In the lab, Al (Fm-3m) shows a mean surface energy of 1.08 J/m² (at the melting point).
Task: estimate the r²SCAN+rVV10 on rescaled PBEsol geometries result for the (335) surface plane of Al [Fm-3m] (vicinal to (111), no surface reconstruction) (remark: not checked against measurements).
Answer: surface energy γ 1.23 J m⁻²

Q: What does rev-vdW-DF2 give for the reaction CH3C(NH)NH2* → CH3C(N)NH2* + H* on Al/Co-terminated CoAl(110) (remark: not checked against measurements)?
A: The ΔE of reaction with adsorbates at infinite separation is -0.87 eV.

Task: estimate the DD-PBE0 on HSE06 geometries result for interstitial hydrogen in ordered Hf0.5Zr0.5O2 [Pc] (polar orthorhombic phase, Hf and Zr in alternate (001) planes, charge 0, spin 1/2, about C1 symmetry, nucleus: H with 1 O at 1.01 Å, 2 Hf at 2.41 to 2.43 Å and 1 Zr at 2.56 Å, part of the defect, 2.56 Å from the atom with the most spin) (remark: this charge is never the stable one).
Answer: A_iso(¹H) 20.3 MHz, ¹H anisotropic hyperfine constant b (A∥ = a + 2b) 17.9 MHz and net unpaired spin inside the atomic Voronoi polyhedron 0.208 electrons

Task: estimate the r2SCAN result for layered hexagonal ZnO (layers constrained to be planar) with 50% of the cations replaced by Mg atoms that fill adjacent basal planes one after another (relaxed lattice, Zn24Mg24O48 simulation cell) (remark: not checked against measurements).
Answer: energy relative to the wurtzite-type (B4) structure 13.1 meV per formula unit

Task: estimate the PBEsol on r²SCAN+rVV10 geometries result for a free-standing HfO2 slab (parent phase: monoclinic P21/c, orientation: (001), cation layers: 6) (2×1 cell, bare, doped with 2 Gd for Hf and 1 O vacancy per 53 Å² cell, dopants in the second cation layer) (remark: not checked against measurements; includes a move of the O vacancy to the surface).
Answer: E_sol (from bixbyite Gd2O3, releasing m-HfO2) 0.332 eV per Gd and doping-induced change in the vacuum level difference (dopant-side surface minus opposite surface) -1.04 eV

Q: What does rev-vdW-DF2//r²SCAN+rVV10 give for the reaction Ru(EtCp)2 → C14H17Ru* + H* (by C-H scission; Ru(EtCp)2 = bis(ethylcyclopentadienyl)ruthenium) at a full inhibitor layer of aniline (bound by aniline → C6H6N* + ½ H2; 3.4 per nm²) on bare WC(0001), ending in W (simulation cell cross-section 0.88 nm²) (remark: not checked against measurements; an unconfirmed saddle; other bonds change too)?
A: The transition-state energy referenced to the reactants at infinite separation is 0.74 eV and the ΔETS, inhibited minus uninhibited surface, each at its best site is 3.21 eV.

Q: What does harmonic transition-state theory on optB88-vdW//rev-vdW-DF2 give for the dissociation of Ta(NH3)Br4* into Ta(NH3)Br3* and Br* on N-terminated ε-TaN(10-11) (remark: the same calculation in rev-vdW-DF2 missed its lab check on barriers)?
A: The 200 °C forward rate constant, log10(k/s⁻¹) is 12.2, the 300 °C forward rate constant, log10(k/s⁻¹) is 12.2, the 400 °C forward rate constant, log10(k/s⁻¹) is 12.2 and the log10 of the reverse rate constant in s⁻¹ at 300 °C, per site at unit coverages is 0.7.

Task: estimate the r2SCAN result for a Ga atom (neighbours O at 1.88, 1.89, 1.90, 1.95 and 2.01 Å; nearest metal Ga at 2.83 Å; 4.64 Å from the defect) at interstitial H (charge 0; as a hydroxyl; nearest metals Ga at 2.1 Å, Ga at 2.4 Å, In at 2.7 Å, Ga at 2.7 Å and Ga at 3.3 Å) in amorphous In-Ga mixed oxide with a molar In-to-Ga ratio of 1:5 (remark: not checked against measurements; a learned potential made the glass; this method's Ga and In couplings were 30 to 70% too small in two measured radicals; the isotropic part lacks core polarization; this form is never the stable one in HSE06).
Answer: a_iso for ⁶⁹Ga 107 MHz, principal value of A(⁶⁹Ga) with the smallest magnitude 103 MHz, principal ⁶⁹Ga hyperfine coupling constant of intermediate magnitude 103 MHz and ⁶⁹Ga hyperfine coupling Azz (largest-magnitude principal value) 113 MHz

Q: What does r²SCAN+rVV10//rev-vdW-DF2 give for CCH2CH2C* → CCH2CHC* + H* on Ir(211) (remark: not checked against measurements)?
A: The ΔE of reaction with adsorbates at infinite separation is -0.15 eV.

Q: What does r²SCAN+rVV10 give for a freestanding anatase (I41/amd) TiO2 (100) slab with 8 cation layers (uncapped, biaxial strain: -2%) (remark: this method missed its lab check)?
A: The cation interlayer relaxation Δd_1,2 vs. bulk (counted from the surface inward, top and bottom averaged) is -12.6 %, the cation interlayer relaxation Δd_2,3 vs. bulk (counted from the surface inward, top and bottom averaged) is 9.5 %, the cation interlayer relaxation Δd_3,4 vs. bulk (counted from the surface inward, top and bottom averaged) is -6.5 % and the cation interlayer relaxation Δd_4,5 vs. bulk (counted from the surface inward, top and bottom averaged) is 5.8 %.

Q: What does HSE06 on r²SCAN+rVV10 geometries give for indium-doped zinc blende AlN, 8.33 at.% on the cation sublattice (relaxed lattice parameters and positions (zero stress), one Al44In4N48 SQS, no configurational averaging) (remark: not checked against measurements)?
A: The VBO vs. wurtzite phase, anion-site alignment is 0.15 eV and the CBM relative to wurtzite CBM (aligned at the anions) is -0.44 eV.

Q: What does PBEsol on HSE06 geometries give for nitrogen on the carbon site adjacent to a carbon vacancy in 4H-SiC (4H polytype, charge 0, spin 1/2, on the hexagonal site of C and the quasi-cubic site of C, about Cs symmetry, nucleus: Si with 3 C at 1.88 to 1.92 Å and 1 Si at 2.63 Å, with the most spin, mean of 2 alike) (remark: the isotropic part lacks core polarization)?
A: The isotropic part of the ²⁹Si hyperfine tensor is -191 MHz and the A_dip(²⁹Si) (A∥ = A_iso + 2A_dip) is -26.2 MHz.

Task: estimate the PBE0-D3(BJ)//ωB97X-D3(BJ) result for the gas-phase dissociative ionization e⁻ + SiF3(NEt2) → SiF2(NEt2)⁺ + F + 2 e⁻ (remark: not checked against measurements).
Answer: thermodynamic threshold (T = 0 K) 13.73 eV

Task: estimate the PBE0-D3(BJ) on r²SCAN+rVV10 geometries result for the reaction Si-N + HF → Si-F + H-N of one molecule with one Si-N bond in Si3N4 in non-crystalline form (a single typical 1.74 Å bond between the attacked Si (bound to 4 N) and the leaving N (bound to 3 Si, angles to the bond 93° and 145°)) (remark: a learned potential made the glass).
Answer: calculated HOMO–LUMO gap at Γ of the initial molecule-free cell 5.20 eV

Task: estimate the r2SCAN result for an O atom (bonded to 2 In and 1 Ga; 2.88 Å from the defect) at interstitial H (charge -1; as H on metal; nearest metals Zn at 1.7 Å, In at 1.9 Å, Zn at 2.4 Å, In at 3.1 Å and Ga at 3.5 Å) in am-InGaZnO4 (remark: such values missed their lab check; a learned potential made the glass; usually not the lowest form at this charge).
Answer: ¹⁷O quadrupole coupling C_Q (eQV_zz/h) 4.33 MHz and quadrupolar asymmetry parameter ηQ 0.20

Q: What does scalar-relativistic r²SCAN give for a two-atom system of uncharged B and Zr in free space (lowest state found, φ defined by V(r) = (Z_1Z_2e²/4πε_0r)φ(r)) (remark: not checked against measurements)?
A: The Coulomb screening function at an internuclear distance of 0.4 Å is 0.118, the Coulomb screening function at an internuclear distance of 0.45 Å is 0.0959, the Coulomb screening function at an internuclear distance of 0.5 Å is 0.0790 and the Coulomb screening function at an internuclear distance of 0.6 Å is 0.0554.

Q: What does ωB97M(2)//PBE0-D3(BJ) give for the gas-phase reaction SiF3(NC4H8) → SiF3 + NC4H8 (NC4H8: pyrrolidino) (remark: not checked against measurements)?
A: The bond dissociation enthalpy, ΔH_298 is 439.5 kJ mol⁻¹.

Task: estimate the r²SCAN-D4//ωB97X-D3(BJ) result for dissociative electron capture by gaseous SiF3Br to give SiF3⁻ and atomic bromine (remark: not checked against measurements).
Answer: thermodynamic threshold (T = 0 K) 2.02 eV

Q: What does RPBE//rev-vdW-DF2 give for HCl adsorbed on Si-terminated tetragonal MoSi2(112) precovered with 7.3 Si per nm² (1.24 nm² cell) (remark: the same calculation in rev-vdW-DF2 missed its lab check on clean surfaces; the search may have missed a lower arrangement of the layer)?
A: The binding energy to the surface (negative if bound) is 0.06 eV and the adsorption energy penalty vs. the clean surface (positive = weaker binding) is 0.05 eV.

Task: estimate the PBEsol result for the band of the bend of CH bonded to two C and Hf (mixed with the C-C stretch of CH bonded to two C and Hf; the 3rd highest in wavenumber of 5 such; 2 modes per cell) at the reacting site after the step O-H* + Hf(MeCp)2Me(OMe) → O-Hf(MeCp)2(OMe)* + CH4 on α-cristobalite SiO2(101) surface with 4.9 single silanol groups per nm² (supercell cross-section 1.6 nm²) (remark: such values missed their lab check in r2SCAN+rVV10; the product may have lower forms).
Answer: intensity-weighted band centre (harmonic) 928 cm-1

Q: What does optB88-vdW//r²SCAN+rVV10 give for the reaction Hf(NMe2)4 → Hf(NMe2)3* + NMe2* (Hf(NMe2)4 = tetrakis(dimethylamido)hafnium) at a full inhibitor layer of pyridine (bound by pyridine → C5H4N* + H*; 3.8 per nm²) on bare TiSi2(001) in the C54 phase (simulation cell cross-section 1.57 nm²) (remark: not checked against measurements; the inhibitors move aside, over an unknown barrier; the slab has a lower form)?
A: The energy of the adsorbed products relative to the separated reactants is 0.84 eV.

Q: What does r²SCAN+rVV10 give for the band of the rock of BH2 bonded to two Ge (mixed with the twist of BH2 bonded to two Ge; one mode per cell) at the reacting site after the step B2H6(g) → BH3* + BH3(g) (at the two atoms of one dimer (bare Ge and bare Ge)) on otherwise H-covered Si(001)-2×1, with its top layer of Ge (supercell cross-section 2.4 nm²) (remark: not checked against measurements; this method's intensities are noisy on Si and Ge, and weak ones by twofold or more; the product may have lower forms)?
A: The IR intensity per cell with the field normal to the surface is 0.0 km/mol.

Task: estimate the ωB97M(2)//PBE0-D3(BJ) result for the gas-phase reaction TaCl4(NEt2) → TaCl4(NHEt) + C2H4 (remark: not checked against measurements).
Answer: 298 K reaction enthalpy 87.0 kJ mol⁻¹

Q: What does r²SCAN+rVV10//rev-vdW-DF2 give for Ru(CO)2 on Ru(0001) with 9.8 preadsorbed O atoms per nm² (cell cross-section 1.02 nm^2) (remark: the same calculation in rev-vdW-DF2 missed its lab check on clean surfaces)?
A: The ΔEf [Ru(s), CH4(g), H2O(g), H2(g) reference] is 4.09 eV and the adsorption energy penalty vs. the clean surface (positive = weaker binding) is 1.06 eV.